We ran rSCAN on monoclinic ZrSnNa2Se3S in Pm (remark: doubtful: it includes the strain energy of another functional's geometry) and found that its formation energy referenced to the P2/m phases of Na2SnZrSe4 and Na2SnZrS4 is 2.090 meV/atom.

We ran PBEsol on tetragonal AlZnBO4 in I-4 (at 4 GPa) and found that its static relative permittivity is 6.9.